a free-standing (-101) film of 16 cation layers cut from monoclinic (P21/c) HfO2, bare by one-shot HSE06 on r2SCAN+rVV10 orbitals and geometries (remark: not checked against measurements) → surface formation energy (mean of both faces) 1.5 J/m2, energy measured from that of the bulk P21/c monoclinic structure 198.6 meV per cation
a free-standing (010) film of 5 cation layers cut from polar orthorhombic (Pca21) Hf0.5Zr0.5O2, polar axis c, Hf and Zr in alternate planes, bare by LDA on r2SCAN+rVV10 geometries (remark: not checked against measurements) → surface formation energy (mean of both faces) 2.2 J/m2, energy measured from that of the bulk P21/c monoclinic structure 766.4 meV per cation, parent-crystal ΔE vs. bulk monoclinic (P21/c) 43.3 meV per cation, unsigned vacuum potential jump ΔV_vac between opposite faces 0.32 eV
substrate-free ZrO2 film 5 cation layers thick, cut parallel to the (011) plane of the monoclinic P21/c crystal, pristine surface by LDA on r2SCAN+rVV10 geometries (remark: not checked against measurements) → surface formation energy (mean of both faces) 1.9 J/m2, energy measured from that of the bulk P21/c monoclinic structure 888.1 meV per cation, unsigned vacuum potential jump ΔV_vac between opposite faces 0.36 eV